Simulation summary

[HSE] intermetallic Ir4CoAl5 (P4/mmm, tetragonal): magnetization M = 0.09 μ_B/atom
[optB86b-vdW] CaPtGa (P-6m2), (11-20) surface, 10.7 Å film: calculated band gap = 0.00 eV
[r2SCAN+D3(BJ)] MgCd3SSe3 (Cm), (010) surface, 10.6 Å film: ionisation energy = 6.17 eV
[rev-vdW-DF2] intermetallic RhSn2(101) surface (I4/mcm, tetragonal), 4.2 Å thick: calculated band gap = 0.00 eV; vs experimental value: bulk RhSn2 (C16, I4/mcm): band gap 0 eV (a metal, no gap)
[r²SCAN] LiBaBi (P4/nmm), neutral Ba vacancy, 24-atom cell: average nearest-neighbor outward relaxation at the defect site = -0.087 Å, greatest distance moved by any host atom = 0.354 Å
[HSE] Ba2OsH6 (Fm-3m), (111) surface, 4.6 Å film: ionisation energy = 3.13 eV
[r2SCAN+D3(BJ)] calcium indium oxide (Ca4In2O) (I41/amd, tetragonal), (110) facet, 8.6 Å thick: surface energy σ = 1.02 J m⁻²
[SG4] Pb7S5Se2 (P-1, triclinic) (remark: doubtful: the gap is so narrow that the bands may be inverted): hole effective mass (harmonic mean over directions) = 0.119 mₑ
[mBEEF] intermetallic RuSn2 (I4/mcm, tetragonal): near-Fermi-level density of states (DOS, window half-width ≈ 0.4 eV) = 0.629 states/eV per atom
[r²SCAN] intermetallic La3RuIn (R3c, rhombohedral), Ag replacing In, 1-in-6 replacement: near-Fermi-level density of states (DOS, window half-width ≈ 0.4 eV) = 0.776 states/eV per atom
[sX-LDA] rubidium antimonide (RbSb) (P212121, orthorhombic), (001) facet, 6.4 Å thick: calculated smallest valence-to-conduction band gap at the same k-point = 1.085 eV; vs experimental value: bulk RbSb (P212121): band gap 0.88 eV
[MS0] Ti2PBi (P63/mmc, hexagonal), Te replacing P, 1-in-8 replacement: near-Fermi-level density of states (DOS, window half-width ≈ 0.4 eV) = 0.465 states/eV per atom
[HSE] calcium palladium silicide (Ca2Pd6Si) (R-3m, rhombohedral), (0001) facet, 10.1 Å thick: calculated band gap = 0.00 eV
[HSE] barium zinc silicide (BaZnSi) (P63/mmc, hexagonal) (remark: doubtful: it includes the strain energy of another functional's geometry): formation energy = -0.41 eV atom⁻¹
[MACE-MPA-0 (machine-learned potential)] cesium bismuth chloride (Cs2BiCl5) (I4mm, tetragonal), neutral Cs-site vacancy, 32 atoms per supercell, pure elements as reference: defect formation enthalpy ΔHf = 3.68 eV
[r²SCAN] Sc6Sb5Se (C2/m, monoclinic), neutral O interstitial defect, calculated in a cell of 36 atoms: greatest distance moved by any host atom = 0.424 Å
[optB88-vdW] lithium oxide(001) surface (P42/mnm, tetragonal), 10.7 Å thick: ionisation energy = 4.76 eV
[MS0] Pb6SnPTe6 (P1, triclinic), long dopant–dopant distance (remark: doubtful: it includes the strain energy of another functional's geometry): E(pair) − E(isolated defects) = 0.104 eV
[HSE] intermetallic Mg2HfZn3(110) surface (P4/mmm, tetragonal), 8.9 Å thick (remark: doubtful: it includes the strain energy of another functional's geometry): surface energy σ = 1.07 J m⁻²
[r2SCAN+D3(BJ)-ATM] tantalum telluride (Ta2Te3) (C2/m, monoclinic): near-Fermi-level density of states (DOS, window half-width ≈ 0.2 eV) = 0.336 states/eV per atom
[r²SCAN] strontium gallium germanide (Sr2Ga2Ge) (C2/m, monoclinic), neutral Kr interstitial defect, calculated in a cell of 30 atoms: greatest distance moved by any host atom = 0.664 Å
[MVS] ScIn5N6 (P3m1), neutral In vacancy (site 5 of 5), 36-atom cell: total spin moment ms of the cell = 2.904 μB, largest local spin magnetic moment μ_spin = 0.580 μB
[LAK] Ge3Si3N8 (P-6), neutral Si interstitial, 28-atom cell: calculated maximum bandgap in the neighbourhood of the Fermi energy = 3.127 eV, calculated HOMO-LUMO gap = 0.721 eV
[mBEEF] ordered InP0.75As0.25 (P3m1, trigonal), neutral In-site vacancy (site 4 of 4), 32 atoms per supercell, pure elements as reference (remark: doubtful: it includes the strain energy of another functional's geometry): defect formation enthalpy ΔHf = 4.50 eV
[r²SCAN] Zr2GaN (R3m), neutral Zr vacancy (site 1 of 2), 28-atom cell: average nearest-neighbor outward relaxation at the defect site = 0.092 Å, greatest distance moved by any host atom = 0.123 Å
[SCAN+rVV10] Hf2PdCu (P4/mmm), (110) surface, 9.2 Å film: near-Fermi-level density of states (DOS, window half-width ≈ 0.2 eV) = 0.989 states/eV per atom
[r²SCAN] LaSmN2 (P4/mmm): volume = 17.4 Å3/atom
[GGA-PBEsol] ordered Ga0.75Al0.25P0.5As0.5 (Cmm2, orthorhombic), neutral P antisite on the Ga site (site 2 of 2), 32 atoms per supercell, pure elements as reference: defect formation enthalpy ΔHf = 2.47 eV
[HSE06+D3(BJ)] NbTeI3 (P2/c, monoclinic), isolated sheet, 1-layer slab: calculated band gap = 1.48 eV
[HSE] hafnium ruthenium platinum silicide (HfRuPtSi2) (I-4m2, tetragonal), (100) facet, 3.9 Å thick: calculated band gap = 0.00 eV
[MACE-MPA-0 (machine-learned potential)] V6IrAl (Pm-3), neutral H interstitial, 32-atom cell, from the pure elements: defect formation enthalpy ΔHf = -0.37 eV
[HISS+SOC] scandium indium gallium nitride (Sc2In3GaN6) (C2/m, monoclinic), (100) facet, 9.6 Å thick: calculated smallest valence-to-conduction band gap at the same k-point = 0.773 eV